Computed values

Within transition-state theory on rev-vdW-DF2//r2SCAN+rVV10, the reaction MoO2Cl2 → MoOCl2* + O* on clean (110)-oriented NiAl surface (0.92 nm² supercell, gas pressure 10 Pa) (remark: this method missed its lab check on sticking probabilities; a structure isn't fully relaxed; other bonds change too; the product can fall back, so it assumes a further step that takes 1 s; with estimated vibrations) is found to have a log10 of the net rate per site in s⁻¹, ignoring competing reactions (150 °C) of -6.9, a log10 of the net rate per site in s⁻¹, ignoring competing reactions (250 °C) of -5.5, a log10 of the net rate per site in s⁻¹, ignoring competing reactions (350 °C) of -4.5 and a log10 of the net rate per site in s⁻¹, ignoring competing reactions (450 °C) of -3.8. A Ga atom (bonded to 5 O; 2.35 Å from the defect) at interstitial H (charge -1; as a hydroxyl; nearest metals Zn at 2.1 Å, Zn at 2.3 Å, Ga at 2.3 Å, In at 2.7 Å and In at 3.0 Å) in amorphous In-Ga-Zn oxide (In:Ga:Zn = 2:1:1) was studied in r²SCAN (remark: not checked against measurements; a learned potential made the glass; it may ionize in a larger cell; metals trap two of the electrons, and in HSE06 such forms are almost never as stable as charge +1; without the cell's charged background, about 0.2 eV higher per unit of positive charge; with the core hole its sign may differ), where its initial-state Ga 1s binding-energy shift (relative to its element's mean in the defect-free film) equals -0.16 eV and its initial-state Ga 1s binding-energy shift (relative to the same atom without the defect) equals 0.00 eV. the CsCl-type RuAl(110) / 4 atomic planes of bcc W(110) / CsCl-type RuAl(110) junction (ordered bottom → top, 2:4:2 lateral supercell, strained ≤3.9%, close-packed directions in parallel) was studied in RPBE (remark: the same calculation in r2SCAN missed its lab check; an idealized interface), where its work of adhesion (between the W and the upper RuAl) equals 4.99 J/m². [Mo(H2O)6]³⁺(aq) + F⁻(aq) ⇌ [MoF(H2O)5]²⁺(aq) + H2O was studied in r2SCAN-D4/SMD//B3LYP-D4 with 12 explicit outer waters (remark: the same calculation in ωB97M-V/SMD missed its lab check; the method's mean absolute error on like measurements is 1.9 log units), where its log10 of the binding constant at 25 °C equals 4.4. the reaction Al(N(CH3)2)3* → Al(N(CH3)2)2* + N(CH3)2* on Al-terminated γ-TiAl(110) was studied in rev-vdW-DF2, where its Al-N distance in the transition state (breaking bond) equals 2.90 Å, its magnitude of the transition state's imaginary frequency (rigid slab) equals 82 cm-1, its net Bader charge on the adsorbate in the transition state equals -1.60 e and its zero-point correction to the forward barrier equals -0.01 eV. Within RPBE-D3//r2SCAN+rVV10, hexafluorobutadiene adsorbed on amorphous HfO2 with 6.7 OH per nm² (non-dissociative adsorption, θ = 0.84 nm⁻²) (remark: not checked against measurements; one small patch, and a learned potential made the glass) is found to have an adsorption energy (negative if bound) of -0.46 eV. a Si dangling bond (backed by two C and one N) near the interface of nitrided SiO2 on 4H-SiC(11-20) (0.6 Å into the 4H-SiC from interface 1, total charge 0, reaction: Si-H + NH3 → Si-NH2 + H2) was studied in RPBE + transition-state theory with a kT/h prefactor (remark: one path at one site in one model; not checked against measurements), where its log10 of the zero-point-corrected forward rate per second (at 125 °C) equals -26.1, its log10 of the zero-point-corrected forward rate per second (at 400 °C) equals -9.9, its log10 of the zero-point-corrected reverse rate per second (at 125 °C) equals -37.6 and its log10 of the zero-point-corrected reverse rate per second (at 400 °C) equals -16.7. an isolated pair of neutral Cu and Kr atoms (lowest electronic state found, head-on collision, by centre-of-mass energy) was studied in scalar-relativistic PBE0 (remark: not checked against measurements), where its distance of closest approach (at 1000 eV) equals 0.588 Å and its distance of closest approach (at 3000 eV) equals 0.4087 Å. Within r²SCAN, antimony substituting for a threefold-coordinated silicon atom bonded to three nitrogen atoms close to the interface of SiO2 on Si3N4 (at a depth of 6.8 Å in amorphous Si3N4 from interface 1) (remark: one site in one model; a metastable level in HSE06; the defect moves or rebonds away from this site; the same calculation in HSE06 missed its lab check) is found to have a transition level above valence band of amorphous Si3N4 (-1/-2) of 1.95 eV. the polar Pca2₁ phase of HfO2 with 6.25 cat.% La and 6.25 cat.% Ta ((001) film, 0% biaxial strain, one Hf28La2Ta2O64 SQS) was studied in r2SCAN+rVV10, where its mean Born effective charge of La equals 4.33 e, its mean Born effective charge of Hf equals 5.23 e, its mean Born effective charge of Ta equals 6.19 e and its mean Born effective charge of O equals -2.61 e. Within CCSD(T)//ωB97X-D3(BJ), gaseous B(NHMe)3 (name: tris(methylamino)borane) is found to have a vertical ionization energy of 8.31 eV. Within rev-vdW-DF2, POF3 adsorbed on Ir(111) precovered with 2.9 PF3 per nm² (1.03 nm² cell) is found to have a net Bader charge on the adsorbate of -0.61 e, a work function change on adsorption of 0.30 eV and a highest harmonic wavenumber of the adsorbate of 839 cm-1. F trapped at a vacancy of Pd in Pd2Si [P-62m] (the lowest of the inequivalent Pd sites, F next to 1 Si, including the vacancy's formation, F taken from HF with release of H2, removed Pd referred to the pure element) was studied in PBEsol on rescaled r2SCAN geometries (remark: not checked against measurements), where its solution energy (without zero-point energy) equals 2.82 eV and its solution energy (with zero-point energy from r2SCAN) equals 2.76 eV. 3C-SiC:Bi (F-43m, [Bi] = 1.5×10²¹ cm⁻³, 3.12% of C sites) (neutral dopants on a regular lattice, r2SCAN cell of the dopant-free crystal, SOC off) was studied in r²SCAN (remark: not checked against measurements), where its spectral weight kept by the unfolded band (at the Fermi surface) equals 70 %, its share of the band on Bi (at the Fermi surface) equals 5.9 % and its share of the band on the replaced atom before doping (at the Fermi surface) equals 0.9 %. Within ωB97X-D3(BJ), gaseous WF5(SH)⁺ (doublet, cation of: pentafluoro(sulfanyl)tungsten) is found to have a Hirshfeld charge on the W atom of 1.04 e, a least positive Hirshfeld charge on one F atom of -0.11 e, a most positive Hirshfeld charge on one F atom of -0.06 e, a Hirshfeld charge on the sulfanyl ligand of 0.44 e, a Hirshfeld spin population on the W atom of 0.01 and a Hirshfeld spin population on each F atom of 0.00. an MFM capacitor at 0 V (ferroelectric: tetragonal P4mm PbTiO3 (001), both electrodes: Rh (001)) (17 cation planes thick, ending in TiO2, fcc Rh strained to fit the film, abrupt single-domain model) was studied in PBEsol with a finer k-mesh on r2SCAN+rVV10 geometries (remark: the same calculation in HSE06 missed its lab check; carriers spilled into the film in r2SCAN+rVV10, so barriers and fields reflect a pinned band edge, not the interface), where its electron barrier (interface that the polarization points away from) equals 0.52 eV, its electron barrier (interface that the polarization points toward) equals -0.26 eV, its hole barrier (interface that the polarization points away from) equals 1.12 eV and its hole barrier (interface that the polarization points toward) equals 1.91 eV. aqueous [Sb(OH)5(H2O)] (octahedral, singlet) was studied in B3LYP-D4/C-PCM with no outer waters, where its O-H bond length of the most positive H equals 0.975 Å, its zero-point energy equals 239.3 kJ/mol and its coordination number of Sb equals 6. Within HSE, the polar Pca2₁ phase of Hf0.5Zr0.5O2 with 12.5 cat.% Y and 12.5 cat.% Ta (zero external stress, random alloy modelled by one Hf12Zr12Y4Ta4O64 SQS) (remark: not checked against measurements) is found to have a Hill bulk modulus of 192 GPa and a Hill shear modulus of 104 GPa. A Ce-on-In substitution in w-InN was studied in DD-RSH-CAM + a hydrogenic model with r2SCAN's band mass (remark: an unsure finite-size correction; less sure for a partly filled d or f shell; this method missed its lab check), where its transition level above valence band (+1/0) equals 0.68 eV and its transition level below conduction band (+1/0) equals 0.00 eV. A Fe-on-Al substitution in sapphire (Al2O3) (net magnetization 2 μB (q = +1), 3 μB (q = 0), metastable geometry for q = 0) was studied in DD-r2SCAN (remark: a lower electronic state was found), where its transition level above valence band (+1/0) equals 2.55 eV and its transition level below conduction band (+1/0) equals 7.60 eV. Within HSE, Ca in an interstitial position in Si-I (charge +1, spin 1/2, about C3v symmetry, nucleus: Si with 4 Si at 2.35 to 2.36 Å, 4.56 Å from the atom with the most spin, mean of 3 alike) (remark: probably depends on the cell's size) is found to have a net spin on the atom (in its Voronoi cell) of 0.006 electrons and a net s spin on the atom (in its PAW sphere) of 0.003 electrons. gaseous Hf(SH)2 (name: bis(sulfanyl)hafnium) was studied in B2GP-PLYP-D3(BJ)//ωB97X-D3(BJ) (remark: not checked against measurements), where its vertical ionization energy equals 7.49 eV, its adiabatic ionization energy equals 7.05 eV, its vertical electron affinity equals 1.08 eV, its adiabatic electron affinity equals 1.18 eV and its anion vertical detachment energy equals 1.26 eV. A Ga atom (neighbours O at 1.88, 1.92, 1.93 and 1.96 Å; nearest metal Ga at 2.87 Å; 1.7 Å from the defect) at an O vacancy (charge +1; the missing O was bonded to 2 Ga and 1 Zn; nearest metals Ga at 1.7 Å, Ga at 1.7 Å, Zn at 2.6 Å, Ga at 3.3 Å and Zn at 3.5 Å) in amorphous In-Ga-Zn oxide (In:Ga:Zn = 1:3:2) was studied in r²SCAN (remark: a learned potential made the glass; this form is never the stable one in HSE06), where its net s spin on the atom (in its PAW sphere) equals 0.017 electrons, its net p spin on the atom (in its PAW sphere) equals 0.021 electrons and its net d spin on the atom (in its PAW sphere) equals 0.011 electrons. O vacancy with added N near the amorphous HfO2/amorphous InGa3Zn2O8 interface (at a depth of 5.8 Å in amorphous HfO2 from interface 1) was studied in HISS (remark: one site in one model; a lower structure may be missing; includes a wider rearrangement of the stack; not checked against measurements), where its passivation reaction energy (negative if exothermic) exchanging atoms with N2 molecules (Fermi level at mid-gap of amorphous InGa3Zn2O8) equals 0.90 eV and its passivation reaction energy (negative if exothermic) from NH3, releasing 3/2 H2 (Fermi level at mid-gap of amorphous InGa3Zn2O8) equals 2.12 eV. Within ωB97X-D3(BJ), gaseous InBr3(OMe2) (name: tribromo(dimethyl ether)indium) is found to have a shortest In-Br distance (center to ligand) of 2.442 Å, a longest In-Br distance (center to ligand) of 2.453 Å, a In-O distance of 2.250 Å, a smallest Br-In-Br angle of 117 degrees, a largest Br-In-Br angle of 120 degrees and a smallest Br-In-O angle of 95 degrees. a single Al vacancy on Al3Ti(103) (D0_22 phase, Al termination) (without reconstruction, thermodynamically most stable termination) was studied in GGA-PBEsol (remark: the same calculation in r2SCAN missed its lab check on pure metals' adatoms; this ideal face wouldn't be stable in equilibrium), where its migration barrier (along [010]) equals 0.63 eV and its migration barrier (across [010]) equals 1.32 eV. A Ga atom (bonded to 4 O at 1.80 to 1.93 Å) in non-crystalline In–Ga–Zn oxide with [In]:[Ga]:[Zn] = 2:2:1 (non-defective cell, melt-quench realization 4) was studied in HSE06 on r2SCAN geometries (remark: such values missed their lab check; a learned potential made the glass), where its quadrupole coupling C_Q of ⁷¹Ga equals 25.2 MHz. Within RPBE//rev-vdW-DF2, the elementary step *NbI → *Nb + *I on the Si-terminated (10-12) surface of NbSi2 (remark: this method puts whole depositions too far uphill; the surface itself rearranges) is found to have a reaction energy (each species adsorbed separately) of 0.87 eV. Interstitial Mn in ZrO2 [Pca21] was studied in r2SCAN with HSE06 band edges (remark: a lower state may be missing; a further charge may be stable), where its highest stable charge equals 4 e. The mean line of the regular Zn atoms inside the amorphous InGaZn4O7 in a stack of amorphous Al2O3 on amorphous InGaZn4O7 was studied in HSE06 ΔSCF (remark: one small model of the interface), where its core-level Zn 2p3/2 binding energy (from the valence band maximum of amorphous InGaZn4O7, calibrated to one measured line) equals 1019.21 eV. Within r2SCAN with half a core hole, an O atom (neighbours In at 2.10 Å (which has 6 O), In at 2.17 Å (7 O), In at 2.26 Å (6 O), In at 2.58 Å (6 O)) in non-crystalline In–Ga–Zn oxide with [In]:[Ga]:[Zn] = 10:1:1 (no defects, quench #2, broadening = 1 eV, energy calibrated to expt. ZnO peak) (remark: such values missed their lab check; a learned potential made the glass) is found to have an onset of the O K-edge absorption (where the cross-section reaches 0.25 Mb) of 531.16 eV, a centroid of the O K-edge absorption (over 528 to 548 eV) of 537.99 eV, a peak energy of the O K-edge absorption (1st of 2 peaks) of 533.2 eV and a peak energy of the O K-edge absorption (2nd of 2 peaks) of 538.0 eV. Slip by 1/3[-12-10] on (10-10) in Ru [P63/mmc] (under 2% tensile biaxial strain in the plane) was studied in RPBE on r2SCAN geometries (remark: not checked against measurements), where its unstable stacking fault energy (relaxed only along the normal) equals 1180 mJ/m².